First-principles data

Crystal & Case & Functional & Hirshfeld charge on the Sn atom [e] & Hirshfeld spin population on the Sn atom \\
\hline
gaseous Sn(MeCp)2⁻ & doublet, rearranged, anion of: bis(methylcyclopentadienyl)tin & ωB97X-D3(BJ) & 0.13 & 0.77 \\